[r²SCAN+rVV10] (2×1)-O/Mo(110) with 1/2 ML of O at 3-fold sites, reaction SiMe3(NMe2) → C5H14NSi* + H* (by C-H scission, on the surface's metal atoms; SiMe3(NMe2) = (dimethylamino)trimethylsilane), surface cell area 1.12 nm² (remark: this method missed its lab check on barriers): activation barrier relative to the adsorbed state = 0.48 eV, E_TS relative to the separated reactants = -0.45 eV
[r²SCAN+rVV10] unsupported 8-cation-layer (101) slab cleaved from ferroelectric o-HfO₂ (Pca21), polar along c, each face carrying 3 HF per 36 Å² surface cell (remark: not checked against measurements; it may have no barrier to the lower form; only metastable): layer-averaged bond length for cation layer 7 (layer 1 at the positive polar face) = 2.119 Å, layer-averaged bond length for cation layer 8 (layer 1 at the positive polar face) = 2.097 Å
[HISS] near-interfacial V_O in an amorphous Al₂O₃/SiO₂ bilayer, both layers amorphous, site in the amorphous Al₂O₃ film, 1.2 Å off interface 2, CN = 2 (Al) (remark: one site in one model; shallow levels aren't counted; includes a wider rearrangement of the stack; a lower structure may be missing): stable charge state at the a-Al₂O₃ VBM = 2 e, most stable charge state when E_F lies at the CBM of a-Al₂O₃ = 0.00 e
[DD-RSH-CAM] zinc-blende GaAs in F-43m, Ba on Ga's site: d_min(Ba–As), q = +1 = 2.96 Å, distance of the Ba atom from the lattice site, charge +1 = 1.28 Å, d_min(Ba–As), q = 0 = 2.93 Å, distance of the Ba atom from the lattice site, charge 0 = 1.18 Å, d_min(Ba–As), q = -1 = 2.88 Å, distance of the Ba atom from the lattice site, charge -1 = 1.10 Å
[scalar-relativistic ωB97M-V] isolated neutral Co–Xe atom pair, lowest state identified, spin-unrestricted SCF (remark: unlike r2SCAN's): number of excess majority-spin electrons at a distance of 0.35 Å = 3, number of excess majority-spin electrons at a distance of 2.2 Å = 1
[PBEsol on HSE06 geometries] (001) silicon with HfO₂ over a nitrogen-containing SiO₂ interlayer, Si dangling bond (backed by three Si) (charge 0; spin moment 1 μB; 0.5 Å into the Si from the Si/SiO2 interface at the channel's lower face; nearest its centre are Si at 0.0 Å, Si at 2.3 Å and Si at 2.3 Å) in a stack (remark: atoms' shifts narrowly missed their lab check; one small model of the interface): initial-state Si 2p BE with the defect minus that without it, for one atom 0.0 Å from the defect center = 0.26 eV, defect-induced ΔE_B(Si 2p) (initial state, averaged over 2 atoms 2.3 Å from the defect center) = 0.04 eV, initial-state Si 2p BE with the defect minus that without it, for one atom 2.4 Å from the defect center = 0.08 eV, defect-induced ΔE_B(Si 2p) (initial state, averaged over 2 atoms 3.4 Å from the defect center) = 0.03 eV, defect-induced ΔE_B(O 1s) (initial state, averaged over 2 atoms 3.4 Å from the defect center) = 0.00 eV, defect-induced ΔE_B(O 1s) (initial state, averaged over 2 atoms 3.5 Å from the defect center) = 0.03 eV
[r2SCAN meta-GGA] interstitial-type H defect near the boundary of non-crystalline HfO₂ on non-crystalline SiO₂, host a-SiO₂, depth from interface 2: 4.0 Å, bonded neighbors: 1 O at q = +1, 1 Si at q = -1, Fermi level: VBM of a-HfO₂, reservoir: H₂ molecules (remark: one site in one model; its depth differs with its charge; not checked against measurements): formation energy of the defect with charge q = +1 = -1.57 eV
[r²SCAN+rVV10//rev-vdW-DF2] HF* + O* → OH* + F* on Rh(111) (remark: the same calculation in rev-vdW-DF2 missed its lab check; a lower minimum lies just before the saddle; the slab's lower magnetic state isn't used; the top lies below the separated reactants or products): activation energy relative to the separately adsorbed reactants = -0.06 eV
[PBE0-D3(BJ)//ωB97X-D3(BJ)] gas-phase dissociation MoO2EtCl → MoO2Et + Cl (remark: not checked against measurements): energy required to break the bond at T = 0 K = 4.27 eV
[r²SCAN-D4//ωB97X-D3(BJ)] dissociative electron attachment to gas-phase CoH₂Cl yielding Cl⁻ and CoH₂ (remark: not checked against measurements; a ground state's spin is unsure; a species has a lower, rearranged form): reaction threshold energy from thermochemistry at 0 K = -0.71 eV
[rev-vdW-DF2] *SiIN(C(CH₃)(NCH₃))(CH₃) → *Me-amd + *SiI on CoSi(100) (Co/Si-term.), Me-amd: N,N'-dimethylacetamidinate (remark: this method missed its lab check; an adsorbate has partly split; close to its periodic image, so may depend on the cell's size): reaction barrier measured from the adsorbed reactant = 0.06 eV
[r²SCAN + Boltzmann transport] P21/m AuAl(010) with 8.1 O atoms per nm², deposited at random and annealed, mean of 2 samples, 160 Å² surface cell, cell with β = 92° (remark: this method missed its lab check on pure metals; a wider cell would probably scatter more): degree of diffuse electron scattering, 1 - p (0 when purely specular) = 0.692, surface-scattering contribution to the resistivity–thickness product per surface, thick-film limit, averaged over current directions = 14.16 μΩ cm nm, excess resistivity × film thickness per surface, thick-film limit, for current flow along [100] = 18.50 μΩ cm nm, added resistivity times thickness per surface of a thick film (current perpendicular to [100]) = 9.84 μΩ cm nm
[HSE06 on r²SCAN+rVV10 geometries] La-doped wurtzite GaN with La on 16.7% of cation sites, zero external stress, single Ga₄₀La₈N₄₈ SQS cell, lowest-lying free (unconstrained) switching path found, 48-f.u. cell: calculated band gap (at the transition state) = 2.4 eV
[RPBE//rev-vdW-DF2] CH₃C(C)CHC(CH)CH₃(ads) → CH₃C(CH)CHC(C)CH₂(ads) + H(ads) on the Ru(101̄5) surface: reaction barrier measured from the adsorbed reactant = 0.12 eV
[harmonic transition-state theory on RPBE//rev-vdW-DF2] Al(C₂H₅)₂Cl* → Al(C₂H₅)Cl* + C₂H₅* on Al-terminated Al₃Ta(110) (remark: no saddle was found on the path): log10(k_1/s⁻¹), forward step, T = 200 °C = 12.6, log10(k_1/s⁻¹), forward step, T = 300 °C = 12.7, log10(k_1/s⁻¹), forward step, T = 400 °C = 12.9, log10 of the backward rate constant in site⁻¹ s⁻¹ at 300 °C and unit coverages = 11.7, log10 of the reaction probability per gas-surface collision at 300 °C = -1.5
[DFT (PBEsol)] a (110) superlattice of rock-salt MgO and BeO, 4 and 2 cation planes in turn, stress-free, space group P21, pseudocubic axes a ≤ b (remark: not checked against measurements): mean polar off-centring of magnesium along the a axis = 0.000 Å, average polar shift of Mg in the b direction = 0.000 Å, mean polar off-centring of magnesium along the c axis = 0.169 Å, polarization P from ionic displacements and formal charges = 47.4 μC/cm2